{"formula": "Ca4HfN4", "sg": "Cmcm, No. 63", "xc": "HSE06", "computed band gap [eV]": 2.51}
{"formula": "Rb3S32Ta3W13", "sg": "P-6, No. 174", "xc": "HSE06", "computed band gap [eV]": 2.18}
{"formula": "rhombohedral KNbO3", "sg": "R3m", "xc": "HSEsol", "computed band gap [eV]": 3.63}
{"formula": "As4Ba4CuLi3", "sg": "P63/mmc, No. 194", "xc": "HSE06", "computed band gap [eV]": 1.06}
{"formula": "ordered KSn0.5Ge0.25Si0.25", "sg": "I-4, No. 82", "xc": "HSE06", "computed band gap [eV]": 1.38}
{"formula": "AsIn7P6", "sg": "Cmc21, No. 36", "xc": "HSE06 with spin-orbit coupling", "computed band gap [eV]": 1.23}
{"formula": "Ba3CO5", "sg": "I4/mcm, No. 140", "xc": "G0W0 with spin-orbit coupling", "computed band gap [eV]": 5.92}
{"formula": "AsTe2TlZr2", "sg": "P-3m1, No. 164", "xc": "r²SCAN+rVV10", "computed band gap [eV]": 0.00}
{"formula": "BiAlO3", "sg": "Pmc21", "xc": "HSE06", "computed band gap [eV]": 3.13}
{"formula": "Cd4Se3S", "sg": "P-43m", "xc": "HSE06", "computed band gap [eV]": 1.60}
{"formula": "Ir2La4Te", "sg": "R-3m, No. 166", "xc": "r²SCAN+rVV10", "computed band gap [eV]": 0.00}
{"formula": "SmTiGe", "sg": "P4/nmm", "xc": "r2SCAN", "remark": "4f levels left out", "computed band gap [eV]": 0.00}
{"formula": "AsCa2Ir", "sg": "Cmcm, No. 63", "xc": "r²SCAN+rVV10", "computed band gap [eV]": 0.00}
{"formula": "LaLuSi2B2O10", "sg": "Pc", "xc": "HSE06", "computed band gap [eV]": 7.24}
{"formula": "Al6As4Se4Zn", "sg": "I-42m, No. 121", "xc": "HSE06", "computed band gap [eV]": 2.50}
{"formula": "CaTh(PO4)2", "sg": "P21", "xc": "HSE06", "computed band gap [eV]": 6.47}
{"formula": "Mg11Al6Ti6O32", "sg": "R-3m", "xc": "r²SCANh", "computed band gap [eV]": 4.50}
{"formula": "Be3CdHg2Te8Zn2", "sg": "P-4, No. 81", "xc": "r²SCAN+rVV10", "computed band gap [eV]": 1.52}
{"formula": "KBa16Ag15Sb15P", "sg": "P-6m2", "xc": "HSEsol", "computed band gap [eV]": 0.48}
{"formula": "Al3As3MgTe", "sg": "Pmc21, No. 26", "xc": "HSE06", "computed band gap [eV]": 2.30}
{"formula": "Zr3TeO8", "sg": "P21/c", "xc": "r2SCAN", "computed band gap [eV]": 3.55}
{"formula": "NaNiPtSi3", "sg": "P-3m1, No. 164", "xc": "r²SCAN+rVV10", "computed band gap [eV]": 0.00}
{"formula": "Ac2CuGa3", "sg": "P6/mmm, No. 191", "xc": "r2SCAN", "computed band gap [eV]": 0.00}
{"formula": "Ba3Cu3AuSi2", "sg": "P-62m", "xc": "r2SCAN", "computed band gap [eV]": 0.00}